First-principles data

Calculations on Cr₂SeSI₂ (Imm2) with r²SCAN+rVV10 yield a magnetic moment per atom of 1.00 μB per atom.
Calculations on plumboselite (Pb₃O₂(SeO₃)) with r²SCAN+rVV10 yield a magnetic moment per atom of 0.00 μB per atom.
With DFT (PBE), we obtain for Sr₂BiUTe₂ (C2/m) a magnetic moment per atom of 0.50 μB per atom.
Calculations on Na2TiIrO6 (P21/c) with r²SCAN+U yield a magnetic moment per atom of 0.00 μB per atom.